Simulation summary

Task: estimate the DFT (r2SCAN) result for ErTlSe2 [R-3m].
Answer: magnetic moment 0.75 μ_B/atom

Q: What does DFT (PBEsol) give for the BaFeO6I (11-20) surface [P312, #149] (5.2 Å slab) (remark: not the ground state)?
A: The magnetic moment is 0.11 μ_B/atom.